DFT results

Compound  Space group  Case  Theory  Calculated band gap [eV]
ordered Ag<sub>4</sub>Al<sub>1.5</sub>Ga<sub>1.5</sub>  Pm, monoclinic  Pm order with 67% unlike pairs  rMS-RPBEl  0.0
Mg<sub>6</sub>Te<sub>5</sub>Se  C2/m, monoclinic  -  B1WC  1.3
In<sub>2</sub>Ga<sub>3</sub>P<sub>4</sub>As  Cm, monoclinic  -2% uniaxial strain along [100]  MS-PBEl  1.2
Ta-Pd compound Ta<sub>4</sub>Pd  I4/m, tetragonal  at 10 GPa  GGA-PBEsol  0.0
Ca<sub>2</sub>Pd<sub>6</sub>B (calcium palladium boride)  Fm-3m, cubic  -  HSE03  0.0
Mg-Pd-Au compound MgPdAu<sub>6</sub>  I4/mmm, tetragonal  -2.4% biaxial strain in the (001) plane  BLYP  0.0
C<sub>6</sub>H<sub>16</sub>ClIN<sub>2</sub>Zn  C2/c, monoclinic  -  LDA+U  4.5
TiSeTe  P2<sub>1</sub>/m, monoclinic  -  r2SCAN+D3(BJ)  0.0
Sc<sub>2</sub>GeO<sub>4</sub>  Fd-3m, cubic  -  PBE0  4.0
Ti-Ta-Mn compound Ti<sub>2</sub>TaMn  I4/mmm, tetragonal  -  r2SCAN meta-GGA  0.0
In<sub>2</sub>BAs<sub>3</sub>  I4/mmm, tetragonal  -  HSE06 hybrid DFT  0.0
CaSiF6  R-3  -  DFT-LDA  8.0